Simulation summary

TASK run on O vacancy in the vicinity of the a-InGaZn4O7/a-Al2O3 interface, 5.1 Å deep in the a-Al2O3 layer measured from interface 2, bonded to 3 Al (remark: one site in one model; one charge is only metastable; the same calculation in HSE06 missed its lab check) finished: E(+1/0) − E_V, with E_V of amorphous InGaZn4O7 = 2.85 eV